| compound | symmetry | system | measured | method | result |
|---|---|---|---|---|---|
| Na2TeO4 | Pbcn | - | - | DFT (r2SCAN) | bulk modulus 73 GPa |
| InS | C2/c | no spin | InS (Pnnm): formation enthalpy = -133.9 kJ/mol (298 K) | r2SCAN+rVV10 | energy of formation -0.57 eV/atom |
| intermetallic ScHfZrAl | Pmmm | (111)-oriented surface | - | DFT (r2SCAN) | work function 4.00 eV |
| rhombohedral praseodymium orthoaluminate | - | (10-14)-oriented surface | - | DFT (r2SCAN) | surface energy 1.57 J/m2 |
| Ba4Al6O12(O2) | Cmc2_1 | - | - | DFT (r2SCAN) | energy above competing phases 83 meV/atom; cohesive energy 5.98 eV/atom |
| Mo15Se19 (molybdenum selenide) | P6_3/m | - | - | hybrid DFT (HSE06) | calculated band gap 0.00 eV |
| Sr4CuSbTe3 | P6_3/mmc | - | - | an optimally tuned hybrid (PBE-based) | tuned share of exact exchange at short range 32.3 %; spread of the Wannier function that it's tuned on 4.24 Å² |
| MgSc4Al6O16 (magnesium scandium aluminum oxide) | P2/c | - | - | DFT (r2SCAN) | electronic permittivity by r2SCAN 3.32 |
| ThZr2N4 (thorium zirconium nitride) | Cmcm | - | - | DFT (r2SCAN) | calculated band gap 0.00 eV |
| AgCuGa2Te2Se2 | C2 | - | - | r2SCAN+rVV10 | bulk modulus 59 GPa |
| β-YPS | - | - | - | DFT (r2SCAN) | calculated band gap 5.45 eV |
| Rb2MgZn2Si2H10 | P-1 | - | - | r2SCANh | energy of formation -0.17 eV/atom |
| wurtzite MgS | P63mc | - | - | DFT (r2SCAN) | shear modulus 21 GPa; Young's modulus 56 GPa |
| W2AlC (tungsten aluminum carbide) | P-6m2 | - | - | DFT (r2SCAN) | density 12.90 g/cm³; cohesive energy 6.77 eV/atom; states at Fermi level 0.636 per eV per atom |
| YSb4Te2 | R-3m | - | - | r2SCAN+D4 | volume 32.0 Å³/atom |
| chalcopyrite-type CuPN2 | - | - | - | hybrid DFT (HSE06) | energy of formation -0.26 eV/atom |